First-principles data

According to HSE06+D3, PdPtGe2S8 (C2/m) has a mixing enthalpy with respect to P2/m PdGeS4 and P2/m PtGeS4 of 0.291 meV per atom.